First-principles data

| compound | space group | system | functional | work function [eV] |
|---|---|---|---|---|
| tetragonal vanadium(II) oxide (100) surface | P4/nmm, no. 129 | 7.0 Å slab | DFT (LDA) | 3.9 |